rev-vdW-DF2 predicts that W3MoSe2Te6 [Pm, no. 6] (-3% (001) biaxial strain) has a volume of 23.8 Å³/atom.

GGA-PBE predicts that Hf2CN [P4/mmm] (-0.8% biaxial strain in the (001) plane) has a lowest ω_opt(Γ) (< 0 if imaginary) of 153.4 cm^-1.